| crystal | symmetry | functional | remark | result |
|---|---|---|---|---|
| rubidium copper vanadium oxide (RbCu5V3O13) | P-1 | r2SCAN+U | the magnetic order is undecided | net magnetic moment μ 0.0 μB/atom |
| Ti3GaC | Cmcm | r2SCAN | - | calculated density 5.33 g/cm3; energy relative to competing phases -41 meV per atom; atomization energy per atom 5.66 eV/atom; D(E_F) 0.63 per eV per atom |
| Ba3As2P | P-62m | r2SCAN+rVV10 | - | shear modulus μ 19 GPa; elastic modulus (E) 49 GPa |
| zinc-blende magnesium selenide | - | r2SCAN+rVV10 | - | lattice thermal conductivity along the a axis at 300 K from the Boltzmann transport equation with r2SCAN 25.40 W/m-K; κ_lat,b (300 K, BTE, r2SCAN) 25.40 W/m-K; c-axis lattice thermal conductivity at 300 K from the Boltzmann transport equation with r2SCAN 25.40 W/m-K; κ-weighted median phonon MFP (r2SCAN, BTE, 300 K) 84.0 nm; isotopically pure average lattice thermal conductivity at 300 K (r2SCAN, BTE) 27.94 W/m-K; proportion of heat-carrying phonon scattering due to four-phonon interactions in an r2SCAN BTE calculation at 300 K 16.0 % |